First-principles data

fluorine-terminated m-HfO2(001) with a bridging F density of 7.6 nm⁻², surface Hf atom (bonded to 4 O and 2 F, and to N of the adsorbate; 1.0 Å below the adsorbate-free surface's top heavy atom) beside intact adsorbed HNMe2, adsorbate coverage of 0.95 per nm²
functional: r²SCAN on r²SCAN+rVV10 geometries
remark: one of several forms of this termination; the surface is metastable, as it has a lower form
initial-state Bader charge of Hf (no core hole): 2.65 e
final-state partial charge on Hf from Bader analysis, including the charge of the core hole: 2.80 e